Calculated properties

rev-vdW-DF2 gives BeSiAs<sub>2</sub> (No. 187) (remark: doubtful) a mean distance to the closest neighbouring atom of 2.388 angstrom, a lattice constant a of 4.136 angstrom, a cell parameter along the c axis of 4.850 angstrom and an average nearest-neighbor distance at the 3-coordinate As site of 2.388 angstrom.